{"compound": "a-SiO2 (4.1 OH/nm²) bearing O-Co(C5H5)* formed by O-H* + Cp2Co → O-Co(C5H5)* + CpH", "system": "reaction Co(C5H5)* + H2 → CoH* + CpH, slab cell with a surface area of 1.45 nm²", "method": "ωB97M-V//r²SCAN+rVV10", "remark": "not checked against measurements; a spin crossing wasn't calculated; one patch of a glass that a learned potential made; the precursor's own reaction is doubtful; the slab has a lower form", "activation barrier from the adsorbed state [eV]": 1.03, "ΔETS (vs. separated reactants) [eV]": 0.98}
{"compound": "bare W(110) slab", "system": "MoCl5 adsorbed on a full inhibitor layer of phenol (bound by phenol → C6H5O* + ½ H2; 2.7 per nm²), slab cell with a surface area of 1.48 nm²", "method": "optB88-vdW//r²SCAN+rVV10", "remark": "not checked against measurements", "molecular adsorption energy, E(surface + molecule) − E(surface) − E(molecule) [eV]": -1.89}